First-principles data

Within rev-vdW-DF2, 2L InSe (parallel, AbbA BccB → AbbA CaaC midpoint) (P = 4 GPa along the layer normal, ABC notation starting at the bottom, uppercase for anion sites) (remark: not checked against measurements; sensitive to the choice of valence shells) is found to have an energy (enthalpy) relative to AbbA BccB stacking of 67.46 meV per unit cell and a vertical distance between the nearest atomic planes of adjacent layers of 2.680 Å.